| Formula | Space group | Case | Theory | Remark | Result |
|---|---|---|---|---|---|
| Co2 Ge1 Mn1 | Fm-3m | In_Mn center, 1 in every 8 substituted | PBEsol | - | DOS within ~0.4 eV of E_F 0.427 states/eV per atom; spin polarization near E_F 53.60 %; net spin magnetic moment per cell 36.01 μ_B; max. atomic spin moment m_s 3.045 μ_B |
| Co2 Fe1 Ni2 Pt5 | P4/mmm | Cu_Co center, x_Cu = 25% | r2SCAN | doubtful: the run may have ended in a false, metastable or unconverged electronic or spin state | DOS within ~0.4 eV of E_F 0.839 states/eV per atom; spin polarization near E_F -58.28 %; net spin magnetic moment per cell 19.87 μ_B |
| Rh4Al | I4/m | Sn substituting for Al, 16.7% Sn | r2SCAN+D3(BJ) | - | DOS within ~0.4 eV of E_F 0.903 states/eV per atom |
| C15 NbCo2 | Fd-3m | Zr substituting for Co, 6.25% Zr | r2SCAN | - | DOS within ~0.4 eV of E_F 1.372 states/eV per atom |